Computed values

In4Pd2Rh [I4/mmm, tetragonal], neutral Rh-site vacancy, 28-atom supercell, referenced to the pure elements / HSE (remark: doubtful: it includes the strain energy of another functional's geometry) / defect formation enthalpy ΔHf: 1.25 eV
HfZr3Ti4N4 [Pm], neutral N vacancy (next to 5 Ti and 1 Zr), 24-atom cell, from the pure elements / GGA-PBEsol / defect formation enthalpy ΔHf: 4.50 eV